Computed values

We ran PBEsol on r2SCAN geometries on normal-density amorphous SiO2 prepared by bond switching with a single In interstitial (charge state +2, E_F at midgap, averaged over the lowest-energy site of each cell) (remark: not checked against measurements; the glass is a bond-switching model) and found that its heat of solution relative to bulk In is 3.83 eV and its E_sol (ref. free In atom) is 1.11 eV. We ran HSE06 + Boltzmann transport with a constant mean free path on SrCd2 [Imma, #74] (relaxed using the r2SCAN functional, a the shortest axis and c the longest) (remark: not checked against measurements) and found that its transverse orbital magnetoresistance Δρ/ρ at Bλ = 100 T nm (averaged over three axes) is 3.3 %, its transverse orbital magnetoresistance Δρ/ρ at Bλ = 1000 T nm (averaged over three axes) is 73 %, its relative resistivity change from orbital motion in a longitudinal magnetic field, averaged over three axes at Bℓ = 100 T nm is 2.0 % and its relative resistivity change from orbital motion in a longitudinal magnetic field, averaged over three axes at Bℓ = 1000 T nm is 29 %. We ran DD-r2SCAN on Mg on Si's site in 4H-SiC [P63mc] (in its lowest form at each charge) (remark: not checked against measurements) and found that its trap level E_t − E_v (2-/-) is 1.37 eV, its pressure coefficient of the (-1/-2) charge transition level with respect to the valence band edge is 2 meV/GPa and its d(E_C − E_T)/dp, -1/-2 level is 1 meV/GPa. When LuPd3 [Pm-3m] (r2SCAN structure) is calculated with PBEsol, the mean Fermi velocity v_F is 5.80 ×10⁵ m/s. We ran PBE0-D3(BJ)//ωB97X-D3(BJ) on the protonolysis reaction HfCl4(g) + N2H4(g) → Hf(NH2NH)Cl3(g) + HCl(g) (remark: the same calculation in ωB97M-V missed its lab check on transition metals' reaction enthalpies) and found that its reaction enthalpy ΔH_r (298 K) is 21.8 kJ/mol. When As on Zr's site in monoclinic ZrO2 [P21/c] (charge -2, spin 1/2, about C1 symmetry, nucleus: O with 2 Zr at 1.97 to 1.98 Å, 2.61 Å from the atom with the most spin) is calculated with PBEsol on HSE06 geometries (remark: this charge is never the stable one), the isotropic ¹⁷O hyperfine constant A_iso is -26.0 MHz, the A_dip(¹⁷O) (A∥ = A_iso + 2A_dip) is -3.95 MHz, the ¹⁷O nuclear quadrupole coupling e²Qq/h is 0.79 MHz and the Voronoi spin population of the atom is 0.036 electrons. When the reaction Si3H8(g) → SiH(SiH3)2* + H* (dissociative adsorption) at the two atoms of one dimer (bare Ge and bare Ge) on 2×1-reconstructed clean Ge(001) (2.56 nm² simulation cell) is calculated with r2SCAN+rVV10, the R(Si-Ge) in the transition-state geometry, new bond is 2.80 Å, the R(H-Ge) in the transition-state geometry, new bond is 1.72 Å, the d(Si–H) at the TS (bond cleaved) is 1.72 Å and the lower-bound estimate of the transition structure's imaginary frequency is 154 cm⁻¹. When the etch step (*N)SiF3 + CHF3(g) → *N(CHF2) + SiF4(g) (CHF3 breaking the last Si-N back bond; once the site has reacted with 2 HF) on β-Si3N4(0001) surface terminated with 6.0 F and 6.0 NH per nm² (in-plane supercell area: 1.50 nm2) is calculated with rev-vdW-DF2//r2SCAN+rVV10 (remark: r2SCAN+rVV10 missed its lab check on barriers; a lower path may exist), the E(TS) − E(adsorbed state) is 3.12 eV, the energy of the transition state relative to the isolated reactants is 2.83 eV, the E_TS − E_products(ads) is 3.52 eV and the overall activation energy with desorption included, taken as the largest climb from any state to a later one is 3.12 eV.